Compound & Case & Method & Remark & Thermochemical threshold energy at 0 K [eV] \\
\hline
gas-phase dissociative ionization e⁻ + Sn(OH)(acac) → Sn(OH)⁺ + acac + 2 e⁻ & acac: acetylacetonato & PBE0-D3(BJ)//ωB97X-D3(BJ) & not checked against measurements & 10.58 \\
gas-phase dissociative ionization e⁻ + hfac → CF3C(O)CHCO⁺ + CF3 + 2 e⁻ & parent molecule: the neutral radical of the hexafluoroacetylacetonato ligand & PBE0-D3(BJ)//ωB97X-D3(BJ) & not checked against measurements & 11.14 \\